Ag3SeF [R3, No. 146], in the unit cell of Ag3SF / DFT-r2SCAN (remark: doubtful) / static dielectric constant ε_0: 11.6
Mo2WAl [Fm-3m, No. 225] / DFT-HSE06 / density of states within about 0.2 eV of the Fermi energy: 0.634 states/eV per atom / Fermi-surface average of v_F: 4.728 10⁵ m/s / Hill-averaged shear modulus G_H: 77.10 GPa / modulus of elasticity (Hill average): 209.6 GPa / second-order elastic constant C11: 291.1 GPa / second-order elastic constant C12: 226.5 GPa
TiGeO4 [P21/c] / DFT-r2SCAN / mass density: 5.154 g cm⁻³ / mean nearest-neighbour (NN) spacing: 1.898 Å / length of lattice vector a: 5.381 Å / unit-cell parameter b: 4.495 Å / c: 5.355 Å / ∠(a, c) of the conventional cell: 113.4 degrees
MgNb2Ni3 [P4/mmm], -1.6% biaxial strain in the (001) plane / DFT-HSE06 / calculated band gap: 0.00 eV
Mg4Cl3FAt4 [I-42m, No. 121] / DFT (LDA) / calculated band gap: 1.20 eV
Li2LaBiS4 [P2/m, No. 10] / DFT-PBEsol / polycrystalline shear wave velocity: 2.251 km/s / Debye temperature (elastic): 268.4 K
MgCd2S3 [P3m1, No. 156], +3.6% (0001) biaxial strain / HSE06@PBE / calculated band gap: 2.33 eV
YSc3Ag4 [P4/mmm] / MS-B86bl / density of states within about 0.2 eV of the Fermi energy: 0.675 states/eV per atom
LuTaSe4 [P2/c, No. 13] / MACE-MPA-0 (machine-learned potential) / lowest zone-center optical phonon frequency (negative if imaginary): 21.93 cm^-1
epsilon-Co3N, uniaxial [0001] strain of +1.5% / DFT-PBEsol (remark: without LO-TO splitting) / highest Γ-point phonon frequency: 586 cm^-1
WPt3In2 [P4/mmm, No. 123] / DFT-r2SCAN / V/N: 16.8 A^3/atom
FrInS2 [C2/c, No. 15] / DFT-r2SCAN (remark: without LO-TO splitting) / highest Γ-point phonon frequency: 343 cm^-1